At the rev-vdW-DF2 level, C2H2 adsorbed on Ir(111) precovered with 23.3 B per nm² (1.03 nm² cell) (remark: the surface itself rearranges; the layer rearranges into a higher form than its reference, and a lower one may exist; the search may have missed a lower arrangement of the layer) shows a shortest adsorbate-to-substrate C–B bond distance of 1.52 Å, a d_C–H of the adsorbed species of 1.09 Å and an internal C-C bond length of the adsorbate of 1.55 Å.